Calculated properties

We ran LDA on ordered SnS₁.₂₅Se₀.₇₅ (space group Cm, no. 8) (ordered, space group Cm, 54% unlike pairs) (remark: doubtful: it includes the strain energy of another functional's geometry) and found that its relative energy vs. the Cm ordering with 33% heteroatomic pairs is -3.706 meV/atom.